[transition-state theory on optB88-vdW//r²SCAN+rVV10 (no better than guessing on published processes)] bare Ru(0001) versus methylated amorphous SiO2 (a model of SiOCH), with 2.8 Si-CH3 and 1.4 OH per nm², initial uptake of bis(ethylcyclopentadienyl)ruthenium after the inhibitor trimethoxy(propyl)silane (100 Pa; a layer with a one-molecule gap in each cell wherever it stays), precursor at 10 Pa (remark: r2SCAN+rVV10 missed its lab check on sticking probabilities; first steps on ideal surfaces, not a film's selectivity; one patch of a glass that a learned potential made; the limits are for a further step that takes 1 s or no time; the slab may have a lower form; this approach missed its lab check on selectivity; uptake on SiOCH may be too high): lower limit of the common logarithm of the Ru(0001)-to-SiOCH uptake-rate ratio at 150 °C = 14.4, upper bound of log_10(r_Ru(0001)/r_SiOCH), r = uptake rate, at 150 °C = 18.1